With binary-encounter-Bethe (BEB) theory on G0W0 levels//ωB97X-D3(BJ), we obtain for gaseous SiMe(OMe) (name: methoxo(methyl)silicon) (remark: not checked against measurements) a total ionisation cross section σ$_{ion}$ for 10 eV electrons of 0.351 Å², a total ionisation cross section σ$_{ion}$ for 12 eV electrons of 0.847 Å², a total ionisation cross section σ$_{ion}$ for 15 eV electrons of 2.04 Å², a total ionisation cross section σ$_{ion}$ for 20 eV electrons of 4.63 Å², a total ionisation cross section σ$_{ion}$ for 30 eV electrons of 8.26 Å² and a total ionisation cross section σ$_{ion}$ for 50 eV electrons of 11.1 Å².